Simulation summary

amorphous phase of InGaZnO₄ (270 K/ps quench), O atom (bonded to 1 In and 2 Ga at 1.87 to 2.27 Å), no defects, quench #2 by r2SCAN with semicore states (remark: such values missed their lab check; a learned potential made the glass) => ¹⁷O quadrupolar coupling constant C_Q 3.59 MHz
orthorhombic NiSi (No. 62), random distribution of interstitial carbon, concentration of 3.1 per 100 lattice sites, starting from the MLIP-selected site by r2SCAN on PBEsol geometries (remark: the interstitials may not be on their most stable site; many defects may have changed form on relaxing) => approximate Ni share of the projected DOS at the Fermi level 81 %, approximate Si share of the projected DOS at the Fermi level 17 %, approximate C share of the projected DOS at the Fermi level 2 %
Sigma 17 (530)[001] symmetrical tilt GB in TiN with the NaCl structure by DFT (PBEsol) (remark: not checked against measurements) => σ_GB (grain boundary energy) 2.239 J/m^2
elementary step CH₃Cl* + * → CH₃* + Cl* on Rh(111) by r2SCAN+rVV10//rev-vdW-DF2 (remark: the same calculation in rev-vdW-DF2 missed its lab check; the slab's lower magnetic state isn't used) => intrinsic activation energy of the surface step, from the adsorbed reactant 0.84 eV, energy of the activated complex relative to the reactant in the gas phase 0.08 eV
(NH₂ + H)/Si(100)-(2×1) (one pair per dimer, all NH₂ on one side of the row), surface N atom (bonded to 2 H and Si, and to Si of the adsorbate; donating an H bond to N; 0.1 Å below the adsorbate-free surface's top heavy atom) beside intact adsorbed SiHCl3, adsorbate coverage of 0.85 per nm² by HSE06 ΔSCF on r2SCAN+rVV10 geometries (remark: its lab check passed, but had no case like this) => N 1s core-electron binding energy (CEBE) from the adsorbate-free substrate's vacuum level on a scale anchored to one measured line 403.37 eV
cubic AlNi (No. 221), substrate-free layer, 3.04 nm thick, parallel to the (110) plane, slab of 15 atomic layers, ordered H adlayer (8.6 atoms/nm²) on the top surface by r2SCAN meta-GGA (remark: this method missed its lab check on elements' work functions) => average work function of the top and bottom surfaces 4.60 eV
cubic diamond (C), Cd_C center by DD-RSH-CAM => lowest stable charge state -2 e
cobalt at the coincidence-lattice interface between the (001) faces of Mo and TiN, A = 0.79 nm² per solute, coincidence lattice of 8:9 surface meshes, azimuthal rotation 45°, TiN strained by -0.7% and -0.7% by r2SCAN meta-GGA (remark: this method missed its lab check; an idealized interface, with no sites tried inside the TiN) => Δ(2γ_int) per solute atom in the Rice-Wang model, solute on the TiN fracture surface (negative = embrittling) 4.01 eV, change in Griffith work of interfacial separation due to the solute, per unit area, solute on the TiN free surface after cleavage 0.81 J/m^2
clean Ir(111), Cl atom (bonded to 3 Ir of the surface) of reacted SiCl2 (split into ClSi (on Ir) and Cl (on Ir)), adsorbate coverage of 0.98 per nm² by r2SCAN on r2SCAN+rVV10 geometries (remark: other products may be lower) => Q_Bader of Cl (ground state) -0.35 e, net Bader charge of the core-ionized chlorine atom, core-hole charge included 0.01 e, ΔN_Bader of the adsorbate (core-hole state minus ground state, overestimates charge transfer) 0.66
ZnO, Sb_Zn center, charge +2, spin 1/2, about C3v symmetry, nucleus: Sb with 4 O at 1.99 Å, part of the defect and with the most spin by DD-PBE0 on HSE06 geometries (remark: this charge is never the stable one) => ¹²¹Sb nuclear quadrupole coupling constant -30.6 MHz, Voronoi spin population of the atom 0.227 electrons
isolated system of one neutral ruthenium atom and one neutral palladium atom, lowest electronic state found, relative to the separated-atom limit by scalar-relativistic r2SCAN (remark: not checked against measurements) => interatomic potential at 0.8 Å 553.6 eV, interatomic potential at 0.9 Å 324.9 eV, interatomic potential at 1 Å 195.7 eV, interatomic potential at 1.1 Å 120.1 eV, interatomic potential at 1.2 Å 74.44 eV, interatomic potential at 1.3 Å 46.20 eV
the reaction Ru(PhEt)(chd)* → Ru(cyclo[CH2CHCHCHCHCH])(PhEt)* + H* on Ru(10-15), PhEt: ethylbenzene, chd: 1,3-cyclohexadiene by rev-vdW-DF2 (remark: this method missed its lab check; a bond is so stretched that an adsorbate may be little more than its pieces) => intrinsic activation energy of the surface step, from the adsorbed reactant 0.28 eV